Simulation summary

With HSE06+D3(BJ), we obtain for Hf2PtS2Se4 [Cm] (ε_[001] = +1%, uniaxial) a calculated smallest direct gap of 1.667 eV.